Ga4AlAsPSb3 [P1]; PET-MAD-S 1.6+D3(BJ) (machine-learned potential); mean atomic volume: 25.3 Å^3/atom
V2CN [P4/mmm], biaxially strained by -1.6% in the (110) plane; r2SCAN; mean atomic volume: 8.6 Å^3/atom